DFT results

[r2SCAN on PBEsol geometries] cubic TiN (Fm-3m, cubic), C randomly substituted for N, N-site fraction 24%, overall site fraction 12.0/100: Fermi-level DOS per atom = 0.36 states/(eV atom)
[RPBE//rev-vdW-DF2] conversion of adsorbed CH2 and adsorbed oxygen into adsorbed CH and adsorbed OH on Rh(211): activation barrier with respect to the separately adsorbed reactants = 1.25 eV